SrAg$_2$InGa (space group Imm2, #44) by vdW-DF-C09 → density of states N(E) averaged over approximately E$_F$ ± 0.2 eV 0.469 states/eV per atom
HfZrMoZn (space group F-43m), (110) surface, 4.7 Å film by v2-sregTM → density of states N(E) averaged over approximately E$_F$ ± 0.2 eV 1.285 states/eV per atom
Fe$_8$Si (space group I4/mmm, #139), (101) facet, t$_{film}$ = 12.5 Å by PBEsol → density of states N(E) averaged over approximately E$_F$ ± 0.2 eV 1.042 states/eV per atom, degree of spin polarisation around E$_F$ -15.61 %, max. atomic spin moment m$_s$ 2.698 μB
La$_3$ZnN, (11$\bar{2}$0)-oriented film, approximately 11 Å thick, indexed in the unit cell of the ordered structure by PBEsol → density of states N(E) averaged over approximately E$_F$ ± 0.2 eV 0.952 states/eV per atom
Sc$_5$SeS$_5$ (space group C2/m, #12), (100) facet, t$_{film}$ = 5.5 Å by PBEsol → density of states N(E) averaged over approximately E$_F$ ± 0.2 eV 0.360 states/eV per atom
Sc$_4$NiCu$_3$ (space group P4/mmm, #123), (110) facet, t$_{film}$ = 6.7 Å by r2SCAN → density of states N(E) averaged over approximately E$_F$ ± 0.2 eV 0.832 states/eV per atom
Y$_3$Sb$_2$Te (space group P$\bar{3}$m1, #164), (10$\bar{1}$0) facet, t$_{film}$ = 11.2 Å by HSE06 → density of states N(E) averaged over approximately E$_F$ ± 0.2 eV 0.490 states/eV per atom
Nb$_2$Cu, (001)-oriented film, approximately 9 Å thick, with V on the outermost Nb sites by HSE06 → density of states N(E) averaged over approximately E$_F$ ± 0.2 eV 0.460 states/eV per atom, degree of spin polarisation around E$_F$ -20.60 %, max. atomic spin moment m$_s$ 2.324 μB